Relaxed structures from a DFT study of interstitial Ni at the Si core of the Frank partial of vacancy type in SiC (P63mc)

They can include metastable forms and reference structures, such as a clean host or a free molecule. Learned potentials proposed many of the starting structures, and made any amorphous part.

The defect in the perfect supercell (C384NiSi384, charge +2, net moment 2 μB), relaxed in r2SCAN:
769
Lattice="15.992 -20.1532 0 15.992 20.1532 0 0 0 12.3107" pbc="T T T"
C 17.774 -15.711 0.006
Si 15.985 -15.101 0.012
C 10.659 -13.225 0.001
C 15.991 -13.223 0.002
C 21.325 -13.223 0
Si 14.211 -12.587 0.002
Si 19.551 -12.587 0.001
C 8.884 -10.701 0.001
C 14.215 -10.698 0.001
C 19.547 -10.698 0
Si 10.659 -10.074 0.001
Si 15.992 -10.072 0.001
Si 21.325 -10.073 0
C 10.661 -8.188 0
C 15.992 -8.187 0
C 21.323 -8.187 0
Si 7.109 -7.561 0.001
Si 12.438 -7.556 0.001
Si 17.769 -7.554 0.001
Si 23.1 -7.557 0.001
C 7.11 -5.666 0
C 12.439 -5.663 0
C 17.769 -5.662 0
C 23.099 -5.663 0
Si 5.335 -5.048 0
Si 10.663 -5.04 0
Si 15.992 -5.038 0
Si 21.322 -5.039 0
Si 26.651 -5.043 0.001
C 5.336 -3.158 0.001
C 10.663 -3.151 0
C 15.992 -3.15 0
C 21.322 -3.151 0.001
C 26.651 -3.153 0.001
Si 3.562 -2.542 0.008
Si 8.888 -2.522 0
Si 14.216 -2.519 0
Si 19.544 -2.519 0
Si 24.872 -2.522 0.001
C 3.572 -0.644 0.019
C 8.888 -0.626 0
C 14.216 -0.625 0
C 19.544 -0.625 0
C 24.872 -0.626 0.001
C 30.181 -0.646 0.007
Si 5.35 -0.005 0.006
Si 10.667 -0.002 0
Si 15.993 -0.001 0.001
Si 21.32 -0.001 0.001
Si 26.645 -0.003 0.003
C 5.34 1.887 0.002
C 10.665 1.887 -0.001
C 15.992 1.887 0
C 21.32 1.887 0.001
C 26.643 1.887 0.003
Si 7.124 2.522 0.001
Si 12.443 2.519 0
Si 17.769 2.518 0.001
Si 23.094 2.519 0.001
Si 28.407 2.525 0.012
C 7.113 4.414 0
C 12.44 4.413 0
C 17.769 4.412 0
C 23.097 4.413 0.001
C 28.425 4.418 0.002
Si 5.341 5.046 0.002
Si 10.665 5.038 -0.001
Si 15.992 5.036 -0.001
Si 21.319 5.037 0
Si 26.643 5.042 0.002
C 10.662 6.925 0
C 15.992 6.924 0
C 21.322 6.925 0.001
Si 8.887 7.559 -0.001
Si 14.216 7.555 0
Si 19.544 7.555 0
Si 24.872 7.559 0.001
C 14.215 9.449 0
C 19.546 9.45 0.001
C 8.885 9.452 0
Si 10.662 10.074 0.001
Si 15.992 10.071 0.001
Si 21.323 10.073 0.001
C 10.661 11.963 0
C 15.992 11.96 0.001
C 21.324 11.961 0.001
Si 12.437 12.59 0.001
Si 17.769 12.588 0.001
C 12.436 14.486 0.002
C 17.769 14.484 0.001
Si 15.99 15.099 0.002
C 15.989 16.992 0.006
Si 14.203 17.61 0.003
C 15.957 -18.289 0.096
Si 17.838 -17.561 0.079
Si 15.95 20.075 0.075
C 15.096 -15.732 1.547
Si 13.316 -15.105 1.543
C 13.324 -13.222 1.54
C 18.66 -13.217 1.541
Si 11.545 -12.591 1.54
Si 16.881 -12.586 1.541
C 11.549 -10.699 1.539
C 16.881 -10.697 1.539
C 22.212 -10.699 1.539
Si 7.995 -10.078 1.54
Si 13.325 -10.073 1.54
Si 18.659 -10.072 1.54
C 7.997 -8.19 1.54
C 13.327 -8.187 1.539
C 18.657 -8.187 1.539
C 23.988 -8.189 1.539
Si 9.773 -7.558 1.54
Si 15.104 -7.555 1.539
Si 20.435 -7.555 1.539
Si 25.765 -7.559 1.54
C 9.774 -5.664 1.539
C 15.104 -5.662 1.539
C 20.434 -5.662 1.539
C 25.764 -5.664 1.54
Si 7.999 -5.042 1.539
Si 13.327 -5.038 1.538
Si 18.657 -5.038 1.538
Si 23.986 -5.04 1.539
C 2.669 -3.163 1.543
C 7.999 -3.153 1.539
C 13.328 -3.151 1.539
C 18.657 -3.15 1.539
C 23.986 -3.151 1.54
C 29.314 -3.159 1.543
Si 6.225 -2.525 1.54
Si 11.552 -2.52 1.538
Si 16.88 -2.519 1.538
Si 22.208 -2.52 1.539
Si 27.535 -2.525 1.541
C 6.227 -0.627 1.542
C 11.552 -0.626 1.538
C 16.88 -0.625 1.539
C 22.208 -0.626 1.54
C 27.533 -0.627 1.543
Si 2.672 -0.012 1.547
Si 8.006 -0.003 1.54
Si 13.329 -0.001 1.539
Si 18.656 -0.001 1.54
Si 23.982 -0.002 1.541
C 8.002 1.887 1.539
C 13.328 1.887 1.538
C 18.656 1.887 1.539
C 23.982 1.887 1.54
C 29.302 1.887 1.545
Si 4.467 2.524 1.548
Si 9.781 2.519 1.539
Si 15.105 2.518 1.539
Si 20.431 2.519 1.54
Si 25.754 2.52 1.542
C 4.446 4.417 1.539
C 9.776 4.413 1.538
C 15.104 4.412 1.539
C 20.433 4.412 1.539
C 25.761 4.414 1.54
Si 8.002 5.04 1.539
Si 13.329 5.037 1.538
Si 18.656 5.036 1.539
Si 23.982 5.039 1.54
C 7.998 6.927 1.538
C 13.327 6.925 1.539
C 18.657 6.924 1.539
C 23.986 6.926 1.54
Si 6.224 7.562 1.539
Si 11.552 7.557 1.538
Si 16.88 7.555 1.539
Si 22.209 7.557 1.539
C 16.881 9.449 1.539
C 11.55 9.45 1.539
C 22.211 9.45 1.54
Si 7.998 10.077 1.539
Si 13.327 10.072 1.54
Si 18.657 10.072 1.54
C 13.326 11.961 1.54
C 18.658 11.961 1.54
Si 15.103 12.588 1.54
Si 20.436 12.589 1.54
C 15.101 14.484 1.541
C 20.436 14.485 1.539
Si 13.323 15.104 1.541
Si 18.66 15.1 1.541
Si 16.885 17.608 1.549
Si 15.073 -17.616 1.573
Si 18.669 -15.093 1.553
C 0.898 -0.649 1.565
Si 29.301 -0.005 1.55
C 2.685 1.883 1.567
C 15.993 -18.267 3.083
Si 17.77 -17.628 3.093
C 17.769 -15.736 3.078
Si 15.991 -15.104 3.082
C 10.659 -13.226 3.079
C 15.992 -13.222 3.079
C 21.325 -13.224 3.078
Si 14.213 -12.589 3.079
Si 19.551 -12.586 3.08
C 8.884 -10.701 3.078
C 14.215 -10.699 3.078
C 19.547 -10.697 3.078
Si 10.66 -10.075 3.079
Si 15.992 -10.072 3.079
Si 21.325 -10.073 3.078
C 10.662 -8.188 3.078
C 15.992 -8.187 3.078
C 21.323 -8.187 3.078
Si 7.108 -7.56 3.078
Si 12.438 -7.556 3.078
Si 17.769 -7.554 3.078
Si 23.1 -7.557 3.078
C 7.109 -5.665 3.078
C 12.439 -5.663 3.078
C 17.769 -5.662 3.078
C 23.099 -5.663 3.078
Si 5.333 -5.045 3.078
Si 10.663 -5.04 3.077
Si 15.992 -5.038 3.077
Si 21.322 -5.039 3.078
Si 26.65 -5.043 3.078
C 5.334 -3.154 3.078
C 10.664 -3.151 3.078
C 15.992 -3.15 3.078
C 21.321 -3.151 3.078
C 26.65 -3.153 3.08
Si 3.559 -2.528 3.081
Si 8.889 -2.522 3.078
Si 14.216 -2.519 3.077
Si 19.544 -2.519 3.078
Si 24.872 -2.521 3.079
C 3.559 -0.629 3.081
C 8.889 -0.626 3.078
C 14.216 -0.625 3.078
C 19.544 -0.625 3.078
C 24.871 -0.626 3.079
C 30.205 -0.628 3.079
Si 5.34 -0.004 3.08
Si 10.667 -0.002 3.078
Si 15.993 -0.001 3.078
Si 21.319 -0.001 3.079
Si 26.643 -0.003 3.082
C 5.341 1.886 3.081
C 10.665 1.887 3.077
C 15.992 1.887 3.078
C 21.32 1.887 3.078
C 26.644 1.887 3.08
Si 7.12 2.52 3.079
Si 12.443 2.519 3.078
Si 17.769 2.518 3.078
Si 23.093 2.519 3.079
Si 28.414 2.523 3.085
C 7.111 4.414 3.077
C 12.44 4.413 3.077
C 17.769 4.412 3.078
C 23.097 4.413 3.079
C 28.425 4.415 3.08
Si 5.339 5.043 3.079
Si 10.665 5.038 3.077
Si 15.992 5.036 3.077
Si 21.319 5.037 3.078
Si 26.645 5.041 3.079
C 10.663 6.925 3.077
C 15.992 6.924 3.078
C 21.322 6.925 3.078
Si 8.888 7.559 3.077
Si 14.216 7.555 3.077
Si 19.545 7.555 3.078
Si 24.873 7.559 3.078
C 14.215 9.449 3.078
C 19.546 9.45 3.078
C 8.885 9.452 3.078
Si 10.662 10.075 3.078
Si 15.992 10.071 3.079
Si 21.323 10.073 3.079
C 10.661 11.963 3.078
C 15.992 11.96 3.079
C 21.323 11.962 3.079
Si 12.437 12.591 3.079
Si 17.769 12.588 3.079
C 12.436 14.486 3.08
C 17.768 14.484 3.079
Si 15.99 15.102 3.08
C 15.989 16.993 3.083
Si 14.212 17.625 3.079
Si 15.988 20.147 3.091
Si 15.095 -17.629 4.614
C 15.101 -15.737 4.616
Si 13.321 -15.109 4.617
Si 18.663 -15.107 4.615
C 13.325 -13.225 4.617
C 18.659 -13.223 4.616
Si 11.546 -12.592 4.617
Si 16.882 -12.587 4.616
C 11.549 -10.7 4.617
C 16.881 -10.697 4.617
C 22.212 -10.699 4.616
Si 7.995 -10.078 4.617
Si 13.325 -10.074 4.617
Si 18.659 -10.071 4.617
C 7.997 -8.19 4.617
C 13.327 -8.188 4.617
C 18.657 -8.186 4.617
C 23.988 -8.189 4.617
Si 9.773 -7.558 4.617
Si 15.103 -7.555 4.617
Si 20.435 -7.555 4.617
Si 25.764 -7.559 4.617
C 9.774 -5.664 4.616
C 15.104 -5.662 4.617
C 20.434 -5.662 4.617
C 25.763 -5.665 4.617
Si 7.998 -5.042 4.616
Si 13.328 -5.038 4.616
Si 18.657 -5.038 4.616
Si 23.986 -5.04 4.617
C 2.666 -3.154 4.617
C 7.999 -3.152 4.616
C 13.328 -3.151 4.617
C 18.657 -3.15 4.617
C 23.986 -3.151 4.617
C 29.316 -3.154 4.618
Si 6.224 -2.524 4.616
Si 11.552 -2.52 4.616
Si 16.88 -2.519 4.616
Si 22.208 -2.52 4.617
Si 27.537 -2.523 4.617
C 0.891 -0.629 4.618
C 6.224 -0.627 4.617
C 11.553 -0.626 4.616
C 16.88 -0.625 4.617
C 22.208 -0.626 4.617
C 27.538 -0.626 4.618
Si 2.669 -0.005 4.618
Si 8.004 -0.003 4.616
Si 13.33 -0.001 4.617
Si 18.656 -0.001 4.617
Si 23.982 -0.002 4.618
Si 29.311 -0.003 4.618
C 2.671 1.886 4.617
C 8.003 1.886 4.615
C 13.329 1.887 4.616
C 18.656 1.887 4.617
C 23.982 1.887 4.617
C 29.314 1.888 4.617
Si 4.451 2.521 4.615
Si 9.781 2.519 4.616
Si 15.106 2.518 4.617
Si 20.431 2.519 4.617
Si 25.754 2.521 4.618
C 4.445 4.415 4.615
C 9.776 4.413 4.616
C 15.104 4.412 4.616
C 20.433 4.412 4.617
C 25.761 4.414 4.617
Si 8.002 5.04 4.615
Si 13.329 5.037 4.616
Si 18.656 5.036 4.616
Si 23.982 5.039 4.617
C 7.998 6.927 4.616
C 13.327 6.925 4.617
C 18.657 6.924 4.617
C 23.986 6.926 4.617
Si 6.224 7.562 4.615
Si 11.552 7.557 4.616
Si 16.88 7.555 4.616
Si 22.209 7.557 4.617
C 16.881 9.449 4.617
C 11.55 9.45 4.617
C 22.211 9.45 4.617
Si 7.998 10.077 4.617
Si 13.327 10.072 4.617
Si 18.658 10.072 4.617
C 13.326 11.961 4.617
C 18.658 11.961 4.617
Si 15.102 12.588 4.618
Si 20.435 12.591 4.617
C 15.101 14.484 4.618
C 20.435 14.487 4.617
Si 13.324 15.108 4.617
Si 18.658 15.106 4.617
Si 16.881 17.624 4.618
C 15.993 -18.266 6.144
Si 17.77 -17.628 6.14
Si 15.993 -15.103 6.149
Si 28.416 2.523 6.15
Si 15.988 20.148 6.145
C 17.77 -15.735 6.153
C 10.659 -13.226 6.156
C 15.993 -13.221 6.154
C 21.325 -13.224 6.154
Si 14.213 -12.589 6.154
Si 19.551 -12.586 6.152
C 8.884 -10.701 6.156
C 14.215 -10.699 6.156
C 19.547 -10.697 6.154
Si 10.66 -10.075 6.156
Si 15.992 -10.072 6.155
Si 21.325 -10.073 6.155
C 10.662 -8.188 6.155
C 15.992 -8.187 6.155
C 21.323 -8.187 6.155
Si 7.108 -7.56 6.156
Si 12.438 -7.556 6.156
Si 17.769 -7.554 6.156
Si 23.1 -7.557 6.156
C 7.109 -5.665 6.155
C 12.439 -5.663 6.155
C 17.769 -5.662 6.155
C 23.099 -5.663 6.156
Si 5.333 -5.044 6.155
Si 10.663 -5.04 6.155
Si 15.992 -5.038 6.155
Si 21.322 -5.039 6.155
Si 26.65 -5.043 6.155
C 5.333 -3.153 6.155
C 10.664 -3.151 6.155
C 15.992 -3.15 6.155
C 21.321 -3.151 6.156
C 26.651 -3.153 6.155
Si 3.558 -2.527 6.154
Si 8.889 -2.522 6.154
Si 14.216 -2.519 6.155
Si 19.544 -2.519 6.155
Si 24.872 -2.521 6.155
C 3.558 -0.628 6.155
C 8.889 -0.627 6.154
C 14.216 -0.625 6.155
C 19.544 -0.625 6.156
C 24.872 -0.626 6.156
C 30.205 -0.627 6.156
Si 5.339 -0.004 6.154
Si 10.667 -0.002 6.155
Si 15.993 -0.001 6.156
Si 21.319 -0.001 6.157
Si 26.644 -0.003 6.154
C 5.34 1.886 6.15
C 10.666 1.887 6.154
C 15.992 1.887 6.155
C 21.32 1.887 6.156
C 26.646 1.887 6.155
Si 7.119 2.52 6.152
Si 12.443 2.519 6.155
Si 17.769 2.518 6.156
Si 23.093 2.519 6.156
C 7.112 4.414 6.154
C 12.44 4.413 6.155
C 17.769 4.412 6.156
C 23.097 4.413 6.156
C 28.426 4.415 6.155
Si 5.339 5.043 6.151
Si 10.665 5.038 6.154
Si 15.992 5.036 6.155
Si 21.319 5.037 6.155
Si 26.646 5.041 6.155
C 10.663 6.925 6.155
C 15.992 6.924 6.156
C 21.322 6.925 6.156
Si 8.888 7.559 6.154
Si 14.216 7.555 6.155
Si 19.545 7.555 6.155
Si 24.873 7.559 6.155
C 14.215 9.449 6.156
C 19.546 9.45 6.156
C 8.885 9.452 6.155
Si 10.662 10.075 6.156
Si 15.992 10.071 6.156
Si 21.323 10.073 6.156
C 10.661 11.963 6.155
C 15.992 11.96 6.156
C 21.323 11.962 6.155
Si 12.437 12.591 6.156
Si 17.769 12.589 6.156
C 12.436 14.486 6.155
C 17.768 14.485 6.155
Si 15.99 15.103 6.154
C 15.99 16.995 6.154
Si 14.212 17.626 6.155
Si 15.081 -17.615 7.65
C 15.098 -15.732 7.686
Si 13.317 -15.105 7.691
Si 18.67 -15.093 7.678
C 13.324 -13.223 7.694
C 18.66 -13.217 7.691
Si 11.545 -12.591 7.694
Si 16.882 -12.586 7.691
C 11.549 -10.699 7.695
C 16.881 -10.697 7.694
C 22.212 -10.699 7.694
Si 7.995 -10.078 7.695
Si 13.325 -10.073 7.694
Si 18.659 -10.072 7.694
C 7.997 -8.19 7.694
C 13.327 -8.187 7.694
C 18.657 -8.186 7.694
C 23.988 -8.189 7.694
Si 9.773 -7.558 7.694
Si 15.103 -7.555 7.695
Si 20.435 -7.555 7.695
Si 25.765 -7.559 7.695
C 9.774 -5.664 7.694
C 15.104 -5.662 7.694
C 20.434 -5.662 7.694
C 25.764 -5.664 7.694
Si 7.999 -5.042 7.693
Si 13.327 -5.038 7.694
Si 18.657 -5.038 7.694
Si 23.986 -5.04 7.694
C 2.668 -3.16 7.692
C 7.999 -3.153 7.694
C 13.328 -3.151 7.694
C 18.657 -3.15 7.695
C 23.986 -3.151 7.695
C 29.315 -3.157 7.692
Si 6.225 -2.525 7.692
Si 11.552 -2.52 7.693
Si 16.88 -2.519 7.694
Si 22.208 -2.52 7.694
Si 27.536 -2.525 7.693
C 0.896 -0.641 7.677
C 6.227 -0.628 7.69
C 11.552 -0.626 7.694
C 16.88 -0.625 7.695
C 22.209 -0.626 7.695
C 27.534 -0.627 7.693
Si 2.672 -0.01 7.691
Si 8.006 -0.003 7.692
Si 13.33 -0.001 7.694
Si 18.656 -0.001 7.695
Si 23.983 -0.002 7.695
Si 29.303 -0.005 7.686
C 2.682 1.884 7.674
C 8.004 1.887 7.69
C 13.329 1.887 7.694
C 18.656 1.887 7.695
C 23.983 1.887 7.694
C 29.309 1.888 7.691
Si 4.465 2.525 7.684
Si 9.782 2.519 7.692
Si 15.105 2.518 7.695
Si 20.432 2.519 7.695
Si 25.754 2.52 7.693
C 4.447 4.417 7.691
C 9.776 4.413 7.693
C 15.104 4.412 7.694
C 20.433 4.412 7.695
C 25.761 4.414 7.694
Si 8.003 5.04 7.691
Si 13.329 5.037 7.693
Si 18.656 5.036 7.694
Si 23.982 5.039 7.694
C 7.998 6.927 7.693
C 13.327 6.925 7.694
C 18.657 6.924 7.695
C 23.986 6.926 7.695
Si 6.224 7.562 7.692
Si 11.552 7.557 7.693
Si 16.88 7.555 7.694
Si 22.209 7.557 7.694
C 16.881 9.449 7.695
C 11.55 9.45 7.694
C 22.211 9.45 7.695
Si 7.998 10.077 7.694
Si 13.327 10.072 7.695
Si 18.657 10.072 7.695
C 13.326 11.961 7.694
C 18.658 11.961 7.694
Si 15.103 12.588 7.694
Si 20.436 12.59 7.695
C 15.102 14.484 7.693
C 20.436 14.486 7.694
Si 13.323 15.105 7.693
Si 18.659 15.102 7.693
Si 16.884 17.612 7.688
Si 17.808 -17.563 9.145
C 15.947 -18.259 9.153
C 17.775 -15.713 9.225
Si 15.986 -15.098 9.222
C 10.659 -13.225 9.233
C 15.991 -13.221 9.232
C 21.326 -13.222 9.231
Si 14.211 -12.587 9.232
Si 19.551 -12.586 9.231
C 8.884 -10.701 9.233
C 14.215 -10.698 9.233
C 19.547 -10.697 9.233
Si 10.659 -10.075 9.233
Si 15.992 -10.072 9.233
Si 21.325 -10.073 9.233
C 10.661 -8.188 9.233
C 15.992 -8.187 9.233
C 21.323 -8.187 9.233
Si 7.109 -7.561 9.233
Si 12.438 -7.556 9.233
Si 17.769 -7.554 9.233
Si 23.1 -7.557 9.233
C 7.11 -5.666 9.233
C 12.439 -5.663 9.233
C 17.769 -5.662 9.233
C 23.099 -5.663 9.233
Si 5.335 -5.048 9.232
Si 10.663 -5.04 9.232
Si 15.992 -5.038 9.233
Si 21.322 -5.039 9.233
Si 26.651 -5.043 9.233
C 5.336 -3.157 9.232
C 10.663 -3.151 9.233
C 15.992 -3.15 9.233
C 21.322 -3.151 9.234
C 26.651 -3.153 9.233
Si 3.562 -2.541 9.227
Si 8.888 -2.522 9.232
Si 14.216 -2.519 9.233
Si 19.544 -2.519 9.233
Si 24.872 -2.522 9.233
C 3.571 -0.642 9.217
C 8.888 -0.626 9.232
C 14.216 -0.625 9.233
C 19.544 -0.625 9.233
C 24.873 -0.626 9.234
C 30.184 -0.641 9.23
Si 5.351 -0.004 9.227
Si 10.667 -0.002 9.233
Si 15.993 -0.001 9.234
Si 21.32 -0.001 9.234
Si 26.645 -0.004 9.233
C 5.347 1.887 9.223
C 10.665 1.887 9.232
C 15.992 1.887 9.233
C 21.32 1.887 9.233
C 26.643 1.886 9.232
Si 7.127 2.522 9.228
Si 12.443 2.519 9.233
Si 17.769 2.518 9.234
Si 23.094 2.519 9.234
Si 28.406 2.525 9.222
C 7.113 4.415 9.231
C 12.44 4.413 9.233
C 17.769 4.412 9.233
C 23.098 4.413 9.234
C 28.426 4.417 9.232
Si 5.342 5.048 9.227
Si 10.665 5.038 9.232
Si 15.992 5.036 9.233
Si 21.319 5.037 9.233
Si 26.643 5.042 9.233
C 10.662 6.925 9.233
C 15.992 6.924 9.233
C 21.322 6.925 9.233
Si 8.887 7.559 9.232
Si 14.216 7.555 9.233
Si 19.544 7.555 9.233
Si 24.872 7.559 9.233
C 14.215 9.45 9.233
C 19.546 9.45 9.233
C 8.885 9.452 9.233
Si 10.662 10.074 9.233
Si 15.992 10.071 9.234
Si 21.323 10.073 9.234
C 10.661 11.963 9.233
C 15.992 11.961 9.233
C 21.324 11.961 9.233
Si 12.437 12.59 9.233
Si 17.769 12.588 9.233
C 12.436 14.486 9.233
C 17.769 14.485 9.233
Si 15.99 15.1 9.232
C 15.989 16.993 9.231
Si 14.204 17.612 9.233
Si 15.951 20.091 9.167
Si 14.999 -17.56 10.733
Ni 16.861 -18.768 10.786
C 15.093 -15.712 10.772
Si 13.304 -15.093 10.773
Si 18.673 -15.099 10.771
C 13.322 -13.217 10.772
C 18.66 -13.221 10.771
Si 11.542 -12.588 10.772
Si 16.881 -12.588 10.772
C 11.548 -10.698 10.772
C 16.881 -10.699 10.772
C 22.212 -10.699 10.772
Si 7.995 -10.078 10.773
Si 13.325 -10.073 10.773
Si 18.659 -10.072 10.772
C 7.997 -8.19 10.772
C 13.327 -8.187 10.772
C 18.657 -8.187 10.772
C 23.988 -8.189 10.772
Si 9.773 -7.558 10.772
Si 15.103 -7.555 10.772
Si 20.435 -7.555 10.772
Si 25.765 -7.559 10.772
C 9.774 -5.664 10.772
C 15.104 -5.662 10.772
C 20.434 -5.662 10.772
C 25.764 -5.664 10.772
Si 7.999 -5.042 10.771
Si 13.327 -5.038 10.771
Si 18.657 -5.038 10.772
Si 23.986 -5.04 10.772
C 2.671 -3.16 10.773
C 7.999 -3.152 10.772
C 13.328 -3.151 10.772
C 18.657 -3.15 10.772
C 23.986 -3.151 10.773
C 29.313 -3.161 10.773
Si 6.224 -2.526 10.772
Si 11.552 -2.52 10.771
Si 16.88 -2.519 10.772
Si 22.208 -2.52 10.772
Si 27.535 -2.526 10.773
C 0.891 -0.678 10.78
C 6.223 -0.627 10.771
C 11.552 -0.625 10.771
C 16.88 -0.625 10.772
C 22.209 -0.626 10.773
C 27.537 -0.627 10.773
Si 2.747 -0.066 10.775
Si 8.005 -0.003 10.772
Si 13.329 -0.001 10.772
Si 18.656 -0.001 10.773
Si 23.983 -0.002 10.773
Si 29.308 -0.011 10.774
C 2.755 1.882 10.781
C 8.002 1.887 10.77
C 13.328 1.887 10.771
C 18.656 1.887 10.772
C 23.983 1.887 10.773
C 29.287 1.884 10.775
Si 4.491 2.536 10.762
Si 9.781 2.519 10.771
Si 15.105 2.518 10.772
Si 20.432 2.519 10.773
Si 25.755 2.52 10.773
C 4.454 4.421 10.769
C 9.776 4.413 10.771
C 15.104 4.412 10.772
C 20.433 4.412 10.772
C 25.762 4.414 10.773
Si 8.003 5.041 10.77
Si 13.329 5.037 10.771
Si 18.656 5.036 10.772
Si 23.982 5.039 10.772
C 7.998 6.927 10.771
C 13.327 6.925 10.772
C 18.657 6.924 10.772
C 23.986 6.926 10.773
Si 6.224 7.562 10.771
Si 11.551 7.557 10.771
Si 16.88 7.555 10.772
Si 22.209 7.557 10.772
C 16.881 9.449 10.772
C 11.55 9.45 10.772
C 22.211 9.45 10.772
Si 7.998 10.077 10.772
Si 13.327 10.072 10.772
Si 18.658 10.071 10.773
C 13.326 11.961 10.772
C 18.658 11.961 10.772
Si 15.103 12.588 10.773
Si 20.436 12.589 10.773
C 15.102 14.484 10.773
C 20.437 14.485 10.772
Si 13.323 15.102 10.772
Si 18.661 15.1 10.772
Si 16.881 17.596 10.773
